Nb5Mn (P4/mmm) (-1% uniaxial strain along [100]) was studied in r²SCAN, where its DOS near EF (about ±0.2 eV) equals 0.911 states/eV per atom, its total energy per atom referenced to zero strain equals 0.892 meV/atom and its stress along the uniaxial loading direction (positive for tension) equals -1.835 GPa.
Within HSE, La3Pd2 (I4/mmm) (remark: doubtful: it relaxed to a cell whose proportions differ from the given one's by over 8%) is found to have a DOS near EF (about ±0.2 eV) of 1.018 states/eV per atom.
Si5CSn4 (R3m) (+0.5% biaxial strain in the (11-20) plane) was studied in LDA, where its DOS near EF (about ±0.2 eV) equals 0.082 states/eV per atom.
Within LAK, Ti2WCu6 (P6/mmm) is found to have a DOS near EF (about ±0.2 eV) of 0.332 states/eV per atom.
Within r²SCAN, Sr2SnSb2 (Immm) (on the lattice of Sr2SnBi2) is found to have a DOS near EF (about ±0.2 eV) of 0.369 states/eV per atom.
Within LDA, Fe2CoNi5 (Pmmm) is found to have a DOS near EF (about ±0.2 eV) of 0.697 states/eV per atom, a degree of spin polarisation around EF of -53.82 % and a maximum local spin moment of 2.659 Bohr magnetons.
Within mBEEF, MoWRh2Co4 (Amm2) is found to have a DOS near EF (about ±0.2 eV) of 0.583 states/eV per atom, a degree of spin polarisation around EF of 16.54 % and a maximum local spin moment of 1.135 Bohr magnetons.
LiGa3 (Cmmm) was studied in LDA, where its DOS near EF (about ±0.2 eV) equals 0.335 states/eV per atom and its average band velocity magnitude at EF equals 11.65 10⁵ m/s.
Within HISS+SOC, PdAu6Sn (I4/mmm) is found to have a DOS near EF (about ±0.2 eV) of 0.218 states/eV per atom.
PtRu (R-3m) was studied in HSE, where its DOS near EF (about ±0.2 eV) equals 0.908 states/eV per atom and its average band velocity magnitude at EF equals 6.395 10⁵ m/s.
HfPtVS6 (P312) (at the lattice parameters of HfZrVS6) was studied in rev-vdW-DF2, where its DOS near EF (about ±0.2 eV) equals 0.443 states/eV per atom, its degree of spin polarisation around EF equals 99.52 % and its maximum local spin moment equals 1.100 Bohr magnetons.
Within r2SCAN+rVV10, Ti3Cr2 (R-3m) (at the lattice parameters of Ti3Mo2) is found to have a DOS near EF (about ±0.2 eV) of 0.785 states/eV per atom.